Calculated properties

At the PBE level, PbCd4Se5 (Imm2) shows a cell parameter a of 4.426 Å, a length of lattice vector b of 22.81 Å, a unit-cell edge length c of 6.295 Å, a density of 5.495 g/cm^3, a mean nearest-neighbour distance of 2.712 Å and a minimum first-shell coordination distance d_min of Se of 2.681 Å.

According to r2SCAN, 19H-SiC has a cell parameter a of 3.077 Å, a unit-cell edge length c of 47.84 Å, a density of 3.225 g/cm^3, a mean nearest-neighbour distance of 1.884 Å, a minimum first-shell coordination distance d_min of C of 1.883 Å and a maximum distance from C to its first-shell neighbors of 1.894 Å. Measurements on it find a = 3.08, c = 47.85 Å (19H). Measurements on SiC (2H wurtzite, P63mc) find a density of 3.2 g/cm³ (single crystal, X-ray density, X-ray diffraction).

According to PBE, MgAg2 (C2/m) has a cell parameter a of 12.45 Å, a length of lattice vector b of 3.067 Å, a unit-cell edge length c of 5.912 Å, a density of 7.224 g/cm^3, a mean nearest-neighbour distance of 2.883 Å and a lattice angle β of the conventional cell of 102.0 degrees.

At the PBE level, PdNi (R-3m) (-0.75% biaxial strain in the (0001) plane) shows a cell parameter a of 2.679 Å, a unit-cell edge length c of 12.78 Å, a density of 10.36 g/cm^3, a mean nearest-neighbour distance of 2.632 Å, a minimum first-shell coordination distance d_min of Pd of 2.632 Å and a maximum distance from Pd to its first-shell neighbors of 2.679 Å.